compound; space group; theory; density of states N(E) averaged over approximately E_F ± 0.2 eV [states/eV per atom]; Hill shear modulus [GPa]; polycrystalline Young's modulus (Hill) [GPa]; C11 [GPa]; C12 [GPa]; C13 [GPa]
Hf₂SiO; P6₃/mmc; HSE06 hybrid DFT; 0.251; 93.26; 237.8; 283.6; 105.2; 130.1